Task: estimate the r2SCAN+rVV10 result for Cs2PaOCl5 (I4mm, #107).
Answer: m_e* (DOS) 32 mₑ, N_c at 300 K 4.6e+21 per cm³, energy separation to the next conduction band 0.20 eV, hole eff. mass 8.8 mₑ, hole density-of-states effective mass 13 mₑ and valence-band effective DOS at 300 K 1.2e+21 per cm³

Task: estimate the r2SCAN+U result for LiCa3FeO6 (R-3c, #167).
Answer: m_e* (DOS) 7.0 mₑ, N_c at 300 K 4.6e+20 per cm³, energy separation to the next conduction band of the same spin 0.00 eV, hole eff. mass 3.2 mₑ, hole density-of-states effective mass 6.8 mₑ and valence-band effective DOS at 300 K 4.4e+20 per cm³

Task: estimate the r2SCAN meta-GGA result for ZrIrCuSn (F-43m, #216).
Answer: m_e* (DOS) 3.4 mₑ, N_c at 300 K 1.6e+20 per cm³, energy separation to the next conduction band 0.95 eV, hole eff. mass 0.55 mₑ, hole density-of-states effective mass 4.5 mₑ and valence-band effective DOS at 300 K 2.4e+20 per cm³

Q: What does r2SCAN meta-GGA give for Fr3La(AsO4)2 (P-3m1, #164)?
A: The m_e* (DOS) is 0.39 mₑ, the N_c at 300 K is 6.1e+18 per cm³, the energy separation to the next conduction band is 0.99 eV, the hole eff. mass is 14 mₑ, the hole density-of-states effective mass is 18 mₑ and the valence-band effective DOS at 300 K is 1.8e+21 per cm³.

Task: estimate the r2SCAN+rVV10 result for IrSF (R3m, #160).
Answer: m_e* (DOS) 7.4 mₑ, N_c at 300 K 5.1e+20 per cm³, energy separation to the next conduction band 1.02 eV, hole eff. mass 1.0 mₑ, hole density-of-states effective mass 2.0 mₑ and valence-band effective DOS at 300 K 7.1e+19 per cm³

Q: What does r2SCAN+rVV10 give for C14H11Br2Cu2N5 (P-1, #2)?
A: The m_e* (DOS) is 5.3 mₑ, the N_c at 300 K is 3.1e+20 per cm³, the energy separation to the next conduction band is 0.06 eV, the hole eff. mass is 42 mₑ, the hole density-of-states effective mass is 16 mₑ and the valence-band effective DOS at 300 K is 1.7e+21 per cm³.

Q: What does r2SCAN+rVV10 give for CsSiTe3 (Cc, #9)?
A: The m_e* (DOS) is 1.1 mₑ, the N_c at 300 K is 3e+19 per cm³, the energy separation to the next conduction band is 0.00 eV, the hole eff. mass is 1.5 mₑ, the hole density-of-states effective mass is 1.5 mₑ and the valence-band effective DOS at 300 K is 4.8e+19 per cm³.

Task: estimate the r2SCAN+U result for Mn2Fe3V(PO4)6 (R3, #146).
Answer: m_e* (DOS) 17 mₑ, N_c at 300 K 1.7e+21 per cm³, energy separation to the next conduction band of the same spin 0.15 eV, absolute energy difference between the majority- and minority-spin conduction band edges 0.03 eV, hole eff. mass 5.4 mₑ and hole density-of-states effective mass 7.5 mₑ

Q: What does r2SCAN meta-GGA give for NbON (Fdd2, #43)?
A: The m_e* (DOS) is 1.1 mₑ, the N_c at 300 K is 2.9e+19 per cm³, the energy separation to the next conduction band is 0.51 eV, the hole eff. mass is 0.98 mₑ, the hole density-of-states effective mass is 1.7 mₑ and the valence-band effective DOS at 300 K is 5.7e+19 per cm³.

Q: What does r2SCAN meta-GGA give for Sr2BiRuO6 (C2/m, #12)?
A: The m_e* (DOS) is 0.68 mₑ, the N_c at 300 K is 1.4e+19 per cm³, the energy separation to the next conduction band of the same spin is 0.13 eV, the hole eff. mass is 0.54 mₑ, the hole density-of-states effective mass is 0.65 mₑ and the valence-band effective DOS at 300 K is 1.3e+19 per cm³.

Q: What does r2SCAN+rVV10 give for CaAgTaS4 (Cmcm, #63)?
A: The m_e* (DOS) is 3.1 mₑ, the N_c at 300 K is 1.4e+20 per cm³, the energy separation to the next conduction band is 0.02 eV, the hole eff. mass is 1.4 mₑ, the hole density-of-states effective mass is 1.4 mₑ and the valence-band effective DOS at 300 K is 4e+19 per cm³.

Q: What does r2SCAN+rVV10 give for BiInS3 (Pnma)?
A: The m_e* (DOS) is 0.47 mₑ, the N_c at 300 K is 8.2e+18 per cm³, the energy separation to the next conduction band is 0.52 eV, the hole eff. mass is 1.4 mₑ, the hole density-of-states effective mass is 3.7 mₑ and the valence-band effective DOS at 300 K is 1.8e+20 per cm³.

Q: What does r2SCAN meta-GGA give for Na3Ca2NbS6 (C2/m, #12)?
A: The m_e* (DOS) is 2.1 mₑ, the N_c at 300 K is 7.7e+19 per cm³, the energy separation to the next conduction band is 0.14 eV, the hole eff. mass is 1.1 mₑ, the hole density-of-states effective mass is 1.8 mₑ and the valence-band effective DOS at 300 K is 6.1e+19 per cm³.

Task: estimate the r2SCAN meta-GGA result for LiAcAsH (P4/nmm).
Answer: m_e* (DOS) 0.65 mₑ, N_c at 300 K 1.3e+19 per cm³, energy separation to the next conduction band 1.19 eV, hole eff. mass 0.51 mₑ, hole density-of-states effective mass 0.84 mₑ and valence-band effective DOS at 300 K 1.9e+19 per cm³

Q: What does r2SCAN+rVV10 give for Cs3VO3Se (P21/m, #11)?
A: The m_e* (DOS) is 5.7 mₑ, the N_c at 300 K is 3.5e+20 per cm³, the energy separation to the next conduction band is 0.00 eV, the hole eff. mass is 8.5 mₑ, the hole density-of-states effective mass is 7.3 mₑ and the valence-band effective DOS at 300 K is 4.9e+20 per cm³.

Task: estimate the r2SCAN meta-GGA result for La2O3 (R-3c, #167).
Answer: m_e* (DOS) 0.66 mₑ, N_c at 300 K 1.4e+19 per cm³, energy separation to the next conduction band 0.73 eV, hole eff. mass 1.7 mₑ, hole density-of-states effective mass 6.4 mₑ and valence-band effective DOS at 300 K 4e+20 per cm³

Task: estimate the r2SCAN+rVV10 result for C12H10CuN2O8 (P-1, #2).
Answer: m_e* (DOS) 22 mₑ, N_c at 300 K 2.5e+21 per cm³, energy separation to the next conduction band of the same spin 0.59 eV, hole eff. mass 5.8 mₑ, hole density-of-states effective mass 5.2 mₑ and valence-band effective DOS at 300 K 2.9e+20 per cm³

Task: estimate the r2SCAN+rVV10 result for NaCaCl3 (R-3, #148).
Answer: m_e* (DOS) 0.43 mₑ, N_c at 300 K 7.1e+18 per cm³, energy separation to the next conduction band 0.67 eV, hole eff. mass 3.6 mₑ, hole density-of-states effective mass 3.9 mₑ and valence-band effective DOS at 300 K 1.9e+20 per cm³

Q: What does r2SCAN+U give for KCrUO6 (P21/c, #14)?
A: The m_e* (DOS) is 20 mₑ, the N_c at 300 K is 2.2e+21 per cm³, the energy separation to the next conduction band of the same spin is 0.00 eV, the hole eff. mass is 49 mₑ, the hole density-of-states effective mass is 18 mₑ and the valence-band effective DOS at 300 K is 1.9e+21 per cm³.

Task: estimate the r2SCAN meta-GGA result for CaCoHf2N4 (Cmcm, #63).
Answer: m_e* (DOS) 2.1 mₑ, N_c at 300 K 7.4e+19 per cm³, energy separation to the next conduction band of the same spin 0.00 eV, hole eff. mass 2.3 mₑ, hole density-of-states effective mass 3.0 mₑ and valence-band effective DOS at 300 K 1.3e+20 per cm³

Task: estimate the r2SCAN+rVV10 result for As4S5 (P21/m).
Answer: m_e* (DOS) 0.95 mₑ, N_c at 300 K 2.3e+19 per cm³, energy separation to the next conduction band 0.17 eV, hole eff. mass 1.5 mₑ, hole density-of-states effective mass 2.9 mₑ and valence-band effective DOS at 300 K 1.3e+20 per cm³

Task: estimate the r2SCAN+rVV10 result for RbTlMgCl6 (P312, #149).
Answer: m_e* (DOS) 1.1 mₑ, N_c at 300 K 2.9e+19 per cm³, energy separation to the next conduction band 3.76 eV, hole eff. mass 6.4 mₑ, hole density-of-states effective mass 18 mₑ and valence-band effective DOS at 300 K 2e+21 per cm³

Q: What does r2SCAN meta-GGA give for Na3Ca3AlP4 (P63mc)?
A: The m_e* (DOS) is 0.46 mₑ, the N_c at 300 K is 7.8e+18 per cm³, the energy separation to the next conduction band is 0.50 eV, the hole eff. mass is 0.60 mₑ, the hole density-of-states effective mass is 0.76 mₑ and the valence-band effective DOS at 300 K is 1.7e+19 per cm³.

Task: estimate the r2SCAN meta-GGA result for CsK2Tl3F6 (C2/m, #12).
Answer: m_e* (DOS) 2.0 mₑ, N_c at 300 K 6.9e+19 per cm³, energy separation to the next conduction band 0.40 eV, hole eff. mass 3.4 mₑ, hole density-of-states effective mass 4.9 mₑ and valence-band effective DOS at 300 K 2.7e+20 per cm³

Task: estimate the r2SCAN meta-GGA result for Cu2CdO4 (I41/amd, #141).
Answer: m_e* (DOS) 5.5 mₑ, N_c at 300 K 3.2e+20 per cm³, energy separation to the next conduction band 0.00 eV, hole eff. mass 3.5 mₑ, hole density-of-states effective mass 6.5 mₑ and valence-band effective DOS at 300 K 4.1e+20 per cm³

Task: estimate the r2SCAN+rVV10 result for PbSn3S4 (Pm, #6).
Answer: m_e* (DOS) 0.42 mₑ, N_c at 300 K 6.8e+18 per cm³, energy separation to the next conduction band 0.62 eV, hole eff. mass 0.23 mₑ, hole density-of-states effective mass 0.44 mₑ and valence-band effective DOS at 300 K 7.2e+18 per cm³

Task: estimate the r2SCAN+rVV10 result for BaMg5Bi4 (P-3m1).
Answer: m_e* (DOS) 0.91 mₑ, N_c at 300 K 2.2e+19 per cm³, energy separation to the next conduction band 0.35 eV, hole eff. mass 0.32 mₑ, hole density-of-states effective mass 0.52 mₑ and valence-band effective DOS at 300 K 9.4e+18 per cm³

Task: estimate the r2SCAN meta-GGA result for apatite-type Sr5V3O12Br.
Answer: m_e* (DOS) 14 mₑ, N_c at 300 K 1.3e+21 per cm³, energy separation to the next conduction band 0.00 eV, hole eff. mass 4.3 mₑ, hole density-of-states effective mass 8.6 mₑ and valence-band effective DOS at 300 K 6.4e+20 per cm³

Task: estimate the r2SCAN+U result for Sr2FeWO6 (P-1, #2).
Answer: m_e* (DOS) 3.0 mₑ, N_c at 300 K 1.3e+20 per cm³, energy separation to the next conduction band of the same spin 0.00 eV, hole eff. mass 18 mₑ, hole density-of-states effective mass 17 mₑ and valence-band effective DOS at 300 K 1.8e+21 per cm³

Q: What does r2SCAN meta-GGA give for Dy3SbO3 (C2/m, #12)?
A: The m_e* (DOS) is 6.8 mₑ, the N_c at 300 K is 4.4e+20 per cm³, the energy separation to the next conduction band is 0.27 eV, the hole eff. mass is 0.32 mₑ, the hole density-of-states effective mass is 1.4 mₑ and the valence-band effective DOS at 300 K is 4e+19 per cm³.

Task: estimate the r2SCAN+U result for Sr2Pb2CuFeO6 (Pnc2, #30).
Answer: m_e* (DOS) 3.1 mₑ, N_c at 300 K 1.4e+20 per cm³, energy separation to the next conduction band of the same spin 0.00 eV, hole eff. mass 0.70 mₑ, hole density-of-states effective mass 1.5 mₑ and valence-band effective DOS at 300 K 4.4e+19 per cm³

Q: What does r2SCAN+rVV10 give for Tl3Ho2BiTe6 (C2/m, #12)?
A: The m_e* (DOS) is 0.32 mₑ, the N_c at 300 K is 4.5e+18 per cm³, the energy separation to the next conduction band is 0.39 eV, the hole eff. mass is 0.29 mₑ, the hole density-of-states effective mass is 0.29 mₑ and the valence-band effective DOS at 300 K is 4e+18 per cm³.